HSE06+D3 predicts that PS2 in C2/m has an average distance from the P site to its 5 nearest neighbors of 2.390 angstrom.

r2SCAN+D3(BJ) gives P2S3 in P21/m an average distance from the P site to its 5 nearest neighbors of 2.402 angstrom.